We ran PET-OMat-S (machine-learned potential) on monoclinic Sr2Cu6Sn (C2/m, No. 12) and found that its formation energy is -0.10 eV/atom.